| Crystal | Space group | Case | Method | Formation energy E<sub>f</sub> of the most favorable swap defect between two different elements [eV] |
|---|---|---|---|---|
| Ta-Re-Mn compound Ta<sub>2</sub>Re<sub>3</sub>Mn | P6<sub>3</sub>/mmc | - | r2SCAN | 0.20 |
| orthorhombic palladium monosilicide | - | - | r2SCAN | 1.82 |
| Cr3Ir7 | C2/m | - | r2SCAN | 0.25 |
| Fe-Al compound Fe<sub>7</sub>Al | I4/mmm | - | r2SCAN | -0.10 |
| thallium aluminum telluride (TlAlTe<sub>2</sub>) | I4/mcm | - | r2SCAN | 2.76 |
| orthorhombic zinc tin nitride | Pna2<sub>1</sub> | elements: metals | r²SCANh | 1.20 |
| Co2GaAl | P4/mmm | - | r2SCAN | 0.04 |
| Ag2HgGeS4 | Pc | - | r2SCAN | 0.18 |
| MnNiRhSn | F-43m | - | r2SCAN | -0.28 |
| copper magnesium aluminum selenide (CuMg<sub>2</sub>AlSe<sub>4</sub>) | I-42m | - | HSE06 | 0.29 |
| Mn3Fe5 | Cmmm | - | r2SCAN | -0.01 |
| silver magnesium indium telluride (AgMgInTe<sub>3</sub>) | C222<sub>1</sub> | elements: metals | r²SCAN+rVV10 | 0.24 |